Simulation summary

Task: estimate the DFT-r2SCAN result for C on Si's site next to N on O's site in alpha-quartz SiO2 in P3221 (charge -1, C1 symmetry, local vibrational mode: the 4th highest of 4, mostly of atoms other than the defect's N and C, in a phonon gap) (remark: its lab check passed, but had no case like this; the structure may be metastable in r2SCAN).
Answer: Δω_harm (¹²C→¹³C at defect C) -1.8 1/cm